First-principles data

Calculations on Al$_2$Ta (Cmcm) with r²SCAN yield an average volume of tantalum atoms by Bader partitioning of 21.8 Å³ and an average volume of aluminum atoms by Bader partitioning of 13.3 Å³. With r²SCAN, we obtain for Pd7AgTe2 (I4/mmm) an average volume of palladium atoms by Bader partitioning of 17.5 Å³, an average volume of silver atoms by Bader partitioning of 15.4 Å³ and an average volume of tellurium atoms by Bader partitioning of 21.1 Å³. With r²SCAN, we obtain for Nb$_2$Hf$_4$C$_3$S$_3$ (C2/c) an average volume of hafnium atoms by Bader partitioning of 12.0 Å³, an average volume of niobium atoms by Bader partitioning of 13.0 Å³, an average volume of carbon atoms by Bader partitioning of 13.3 Å³ and an average volume of sulfur atoms by Bader partitioning of 20.1 Å³. Calculations on Ba2LuInSe5 (Cmc21) with r2SCAN+rVV10 yield an average volume of barium atoms by Bader partitioning of 26.8 Å³, an average volume of lutetium atoms by Bader partitioning of 15.0 Å³, an average volume of indium atoms by Bader partitioning of 19.9 Å³ and an average volume of selenium atoms by Bader partitioning of 35.0 Å³. With r2SCAN+rVV10, we obtain for Pb$_2$TlCsCl$_6$ (Amm2) an average volume of cesium atoms by Bader partitioning of 39.4 Å³, an average volume of thallium atoms by Bader partitioning of 37.1 Å³, an average volume of lead atoms by Bader partitioning of 23.8 Å³ and an average volume of chlorine atoms by Bader partitioning of 34.5 Å³. With r²SCAN, we obtain for Ru$_2$Pr$_5$O$_{12}$ (C2/m) an average volume of praseodymium atoms by Bader partitioning of 17.6 Å³, an average volume of ruthenium atoms by Bader partitioning of 10.4 Å³ and an average volume of oxygen atoms by Bader partitioning of 14.5 Å³. Calculations on Mg$_4$Sc$_3$Y (P4/mmm) with r²SCAN yield an average volume of yttrium atoms by Bader partitioning of 22.8 Å³, an average volume of scandium atoms by Bader partitioning of 18.9 Å³ and an average volume of magnesium atoms by Bader partitioning of 28.9 Å³. With r²SCAN, we obtain for CaAg2Au2 (I4/mmm) an average volume of calcium atoms by Bader partitioning of 14.1 Å³, an average volume of silver atoms by Bader partitioning of 19.4 Å³ and an average volume of gold atoms by Bader partitioning of 26.8 Å³. Calculations on Zn$_2$RhY (Cmcm) with r²SCAN yield an average volume of yttrium atoms by Bader partitioning of 15.5 Å³, an average volume of rhodium atoms by Bader partitioning of 22.0 Å³ and an average volume of zinc atoms by Bader partitioning of 16.8 Å³. Calculations on Zn2GaAl8 (C2/m) with r²SCAN yield an average volume of zinc atoms by Bader partitioning of 17.0 Å³, an average volume of gallium atoms by Bader partitioning of 19.8 Å³ and an average volume of aluminum atoms by Bader partitioning of 15.0 Å³. Calculations on strontium borophosphate (P3$_1$21) with r²SCAN yield an average volume of strontium atoms by Bader partitioning of 16.5 Å³, an average volume of boron atoms by Bader partitioning of 1.2 Å³, an average volume of phosphorus atoms by Bader partitioning of 2.8 Å³ and an average volume of oxygen atoms by Bader partitioning of 14.5 Å³. With r2SCAN+U+rVV10, we obtain for NiCuI$_4$ (C2) an average volume of copper atoms by Bader partitioning of 15.8 Å³, an average volume of nickel atoms by Bader partitioning of 15.0 Å³ and an average volume of iodine atoms by Bader partitioning of 41.3 Å³. Calculations on Cs4AcPa3O12 (Im-3m) with r²SCAN yield an average volume of cesium atoms by Bader partitioning of 29.7 Å³, an average volume of actinium atoms by Bader partitioning of 21.2 Å³, an average volume of protactinium atoms by Bader partitioning of 15.7 Å³ and an average volume of oxygen atoms by Bader partitioning of 15.2 Å³. With r²SCAN, we obtain for Ga1 K1 O12 P4 (C2/m) an average volume of potassium atoms by Bader partitioning of 20.5 Å³, an average volume of gallium atoms by Bader partitioning of 6.6 Å³, an average volume of phosphorus atoms by Bader partitioning of 2.8 Å³ and an average volume of oxygen atoms by Bader partitioning of 16.4 Å³. With r²SCAN, we obtain for Al$_{13}$Sr$_7$ (P$\bar{3}$m1) an average volume of strontium atoms by Bader partitioning of 20.5 Å³ and an average volume of aluminum atoms by Bader partitioning of 27.0 Å³. Calculations on CdMg$_3$Ac$_4$ (P4/mmm) with r²SCAN yield an average volume of actinium atoms by Bader partitioning of 36.8 Å³, an average volume of magnesium atoms by Bader partitioning of 31.6 Å³ and an average volume of cadmium atoms by Bader partitioning of 37.0 Å³.